DFT results

tetragonal PTO, interstitial hydrogen (H_i) by DD-RSH-CAM (remark: a lower state may be missing; this method missed its lab check) → (+/0) defect level above the top of the valence band 2.80 eV, (+/0) defect level below the bottom of the conduction band 1.08 eV, (0/-) defect level above the top of the valence band 3.62 eV, (0/-) defect level below the bottom of the conduction band 0.26 eV
CH2CH2OH on Ni(111) by RPBE//rev-vdW-DF2 (remark: the same calculation in rev-vdW-DF2 missed its lab check) → formation energy referenced to gas-phase CH4, H2O and H2 2.86 eV